Calculations on La3GaO6 [Cmc21, orthorhombic] with r2SCAN yield a ρ_calc of 6.12 g cm⁻³, an energy above the convex hull of competing phases of -6 meV per atom and an atomization energy per atom of 6.51 eV per atom. Calculations on Zr2N [P42/mnm] with r2SCAN yield a ρ_calc of 6.74 g cm⁻³, an energy above the convex hull of competing phases of -34 meV per atom, an atomization energy per atom of 6.77 eV per atom and an electronic DOS g(EF) of 0.43 per eV per atom.